First-principles data

Compound & Space group & Case & expt. & Functional & Result \\
\hline
As2 Hf3 & C2/m & - & - & DFT (PBEsol) & crystal density 11.99 g/cc; avg. NN distance r$_{NN}$ 2.679 Å; a 14.13 Å; b lattice parameter 3.594 Å; lattice parameter c 9.951 Å; β angle of the conventional unit cell 131.3 ° \\
wurtzite zinc sulfide & - & (11$\bar{2}$0) surface plane, 7.6 Å thin film & ZnS (phase not stated): electron affinity = 3.9 eV (300 K) & DFT (PBEsol) & E$_{vac}$ − E$_{CBM}$ 3.47 eV \\
Nb1 S3 Se1 W1 & P3m1 & neutral W-on-Se antisite ($\mathrm{W_{Se}}$), 24-site supercell & - & rev-vdW-DF2 & DOS near E$_{F}$ (about ±0.4 eV) 0.467 states/eV per atom \\
alpha-cristobalite-like carbon dioxide & - & (001) surface plane, 5.6 Å thin film & - & hybrid DFT (HSE06) & computed band gap 7.51 eV \\
CoNiGeSi & Pmc21 & - & - & DFT (PBEsol) & DOS near E$_{F}$ (about ±0.2 eV) 0.353 states/eV per atom \\
As1 Be1 Ge1 P1 & Pm & - & - & PET-OMat-S (machine-learned potential) & ΔE$_{f}$ -0.17 eV atom⁻¹ \\
Ag1 Au1 & P4/mmm & (101) surface plane, 14.1 Å thin film & - & EAM (force field) & surface energy σ 0.95 J/m² \\
As1 O6 Pb1 Sb1 & P312 & - & - & DFT (PBE) & elastic Debye temperature θ$_{D}$ 367.3 K \\